Simulation summary

According to DFT (r2SCAN), rhombohedral CaAl2As2 in R-3m (at 300 K) has a frequency below which heat is carried in 100 nm grains (50%) of 99 cm-1 and a frequency below which heat is carried in 100 nm grains (90%) of 156 cm-1.
According to DFT (r2SCAN), SrZn2WN4 in I-42m (at 300 K) has a frequency below which heat is carried in 100 nm grains (50%) of 79 cm-1 and a frequency below which heat is carried in 100 nm grains (90%) of 161 cm-1.